First-principles data

- W in Im3̄m, P solute atom at an W lattice site, coherent TB on (112),: r2SCAN (remark: not checked against measurements) segregation energy at the site closest to the fault plane (negative = bound) -0.157 eV, minimum segregation energy among sites near the fault, negative if attractive -0.693 eV
- Rh in Fm3̄m, In_Rh at the (111) intrinsic stacking fault: r2SCAN (remark: not checked against measurements) segregation energy at the site closest to the fault plane (negative = bound) -0.137 eV
- single As-for-Si substitution in the terminating Co/Si plane of CoSi(100): r2SCAN+rVV10 on rescaled rev-vdW-DF2 geometries (remark: the same calculation in rev-vdW-DF2 missed its lab check on pure metals; the slab may have a lower magnetic state) segregation energy ΔE_seg referenced to a like site 4.4 Å beneath the surface (negative values favour this site) -1.63 eV
- Ge in Fd3̄m, In_Ge at the ESF on the (111) plane, charge 0, with its carrier, as in a heavily doped crystal: HSE06 on r2SCAN geometries (VASP) (remark: not checked against measurements; the cell has little or no gap) segregation energy at the site closest to the fault plane (negative = bound) -0.035 eV, minimum segregation energy among sites near the fault, negative if attractive -0.058 eV